Calculated properties

With r²SCAN+rVV10, we obtain for the reaction [C6H5N]H* + Y(MeCp)3 → [C6H5N]Y(MeCp)2* + MeCpH (Y(MeCp)3 = tris(methylcyclopentadienyl)yttrium) at a full inhibitor layer of aniline (bound by aniline + OH* → C6H6N* + H2O; 4.2 per nm²), less one molecule per cell, on amorphous HfO2 with 6.7 OH per nm² (1.19 nm² cell) (remark: an unconfirmed saddle; one patch of a glass that a learned potential made) a Bader charge on the reacting N atom in the transition state of -1.41 e, a Bader charge on the reacting H atom in the transition state of 0.24 e, a Bader charge on the reacting Y atom in the transition state of 2.00 e and a Bader charge on the reacting C atom in the transition state of -0.22 e.
With r²SCAN+rVV10, we obtain for the reaction N-H* + HfCp(NMe2)3 → N-Hf(NMe2)3* + CpH (HfCp(NMe2)3 = (cyclopentadienyl)tris(dimethylamido)hafnium) on α-cristobalite SiO2(101) with 4.9 NH2 per nm² (1.63 nm² cell) (remark: the slab has a lower form; the surface is metastable, as it has a lower form) a Bader charge on the reacting N atom in the transition state of -1.76 e, a Bader charge on the reacting H atom in the transition state of 0.30 e and a Bader charge on the reacting Hf atom in the transition state of 2.43 e.
Calculations on the reaction Ru(acac)2(CO)2 → Ru(acac)2(CO)* + CO (Ru(acac)2(CO)2 = bis(acetylacetonato)dicarbonylruthenium) on amorphous Si3N4 with 4.3 NH2 and 4.3 NH per nm² (2.33 nm² cell) with r²SCAN+rVV10 (remark: one patch of a glass that a learned potential made; the saddle may be that of another motion; the slab has a lower form) yield a Bader charge on the reacting N atom in the transition state of -2.37 e, a Bader charge on the reacting Ru atom in the transition state of 1.37 e and a Bader charge on the reacting C atom in the transition state of 1.19 e.
With r²SCAN+rVV10, we obtain for the reaction Mo(MeCp)(CO)(NO)* + H2 → Mo(MeCp)(CO)(NO)(H2) (which leaves the surface) on AlN(0001), with NH2 on three in four of the top Al atoms and NH3 on the rest, carrying the product of Mo(MeCp)(CO)2(NO) → Mo(MeCp)(CO)(NO)* + CO (1.00 nm² cell) (remark: the polar slab has an unscreened field) a Bader charge on the reacting N atom in the transition state of -1.54 e and a Bader charge on the reacting Mo atom in the transition state of 1.45 e.
Calculations on the reaction Mo(cht)(CO)3 → MoC10H8O3* (in which its C bonds to the surface's N; Mo(cht)(CO)3 = tricarbonyl(cycloheptatriene)molybdenum) on uncovered cubic TaN(100) in a distorted form (1.54 nm² supercell) with r²SCAN+rVV10 (remark: a structure isn't fully relaxed; the ideal slab's distortion is peculiar to this cell) yield a Bader charge on the reacting N atom in the transition state of -1.56 e and a Bader charge on the reacting C atom in the transition state of 0.40 e.
With r²SCAN+rVV10, we obtain for the reaction [C6H5N]H* + NiCp2 → [C6H5N]Ni(C5H5)* + CpH (NiCp2 = bis(cyclopentadienyl)nickel) at a full inhibitor layer of aniline (bound by aniline → C6H6N* + ½ H2; 1.9 per nm²), less one molecule per cell, on bare Ru(0001) surface (1.57 nm² supercell) (remark: a spectator ligand has slipped on or left its metal) a Bader charge on the reacting N atom in the transition state of -1.11 e, a Bader charge on the reacting H atom in the transition state of 0.30 e, a Bader charge on the reacting Ni atom in the transition state of 0.58 e and a Bader charge on the reacting C atom in the transition state of -0.14 e.
Calculations on the reaction N-H* + Ru(PhEt)(Et-chd) → N-Ru(PhEt)(Et-chd·H)* (Ru(PhEt)(Et-chd) = (1-ethyl-1,4-cyclohexadiene)(ethylbenzene)ruthenium) on NH₂/OH/NH-terminated amorphous Si₂N₂O (1.7, 3.4 and 3.4 groups/nm², respectively) (1.18 nm² supercell) with r²SCAN+rVV10 (remark: one patch of a glass that a learned potential made; the slab has a lower form) yield a Bader charge on the reacting N atom in the transition state of -2.26 e, a Bader charge on the reacting H atom in the transition state of 0.07 e, a Bader charge on the reacting Ru atom in the transition state of 0.81 e and a Bader charge on the reacting C atom in the transition state of -0.06 e.
With r²SCAN+rVV10, we obtain for the reaction [C6H5N]H* + MoOCl4 → [C6H5N]MoCl4(OH)* at a full inhibitor layer of aniline (bound by aniline → C6H6N* + ½ H2; 2.7 per nm²) on bare W(110) surface (1.48 nm² supercell) a Bader charge on the reacting N atom in the transition state of -1.38 e, a Bader charge on the reacting H atom in the transition state of 0.56 e, a Bader charge on the reacting Mo atom in the transition state of 1.83 e and a Bader charge on the reacting O atom in the transition state of -1.21 e.
Calculations on the reaction [C6H5N]H* + AlHMe2 → [C6H5N]AlHMe* + CH4 (AlHMe2 = hydridodimethylaluminium) at a full inhibitor layer of aniline (bound by aniline → C6H6N* + ½ H2; 4.5 per nm²) on clean TiN (100) facet (1.78 nm² supercell) with r²SCAN+rVV10 yield a Bader charge on the reacting N atom in the transition state of -1.55 e, a Bader charge on the reacting H atom in the transition state of 0.35 e, a Bader charge on the reacting Al atom in the transition state of 2.44 e and a Bader charge on the reacting C atom in the transition state of -0.53 e.
Calculations on the reaction [C6H5N]H* + MoO2(acac)2 → [C6H5N]MoO2(acac)* + Hacac (MoO2(acac)2 = bis(acetylacetonato)dioxomolybdenum) at a full inhibitor layer of aniline (bound by aniline + OH* → C6H6N* + H2O; 4.5 per nm²), less one molecule per cell, on amorphous Al2O3 with 7.2 OH per nm² (1.11 nm² cell) with r²SCAN+rVV10 (remark: one patch of a glass that a learned potential made; the slab has a lower form) yield a Bader charge on the reacting N atom in the transition state of -1.54 e, a Bader charge on the reacting H atom in the transition state of 0.59 e, a Bader charge on the reacting Mo atom in the transition state of 2.69 e and a Bader charge on the reacting O atom in the transition state of -1.21 e.